o-phase Hf0.5Zr0.5O2(100) on an amorphous SiO2 layer, O atom (bonded to 1 Si at 1.65 Å, 1 Hf at 2.22 Å and 1 Zr at 2.30 Å; 3.8 Å from the defect's centre; at the interface) at an O vacancy (charge +2; 0.4 Å into the orthorhombic Hf0.5Zr0.5O2 from the interface) in a stack
functional: r²SCAN ΔSCF on HSE06 geometries
remark: atoms' shifts narrowly missed their lab check; one small model of the interface; the alloy is an ordered stand-in; atoms move off their sites
XPS binding-energy shift of O 1s from the same atom's defect-free value: 1.03 eV